First-principles data

According to PBEsol, tetragonal Fr2AsOF5 [I4mm] (remark: doubtful: the cell isn't fully relaxed; without LO-TO splitting) has a highest-frequency Γ mode without LO–TO splitting of 853 cm^-1.
According to LDA, tetragonal Sc4ZrFe5 [P4/mmm] (remark: without LO-TO splitting) has a highest-frequency Γ mode without LO–TO splitting of 284 cm^-1.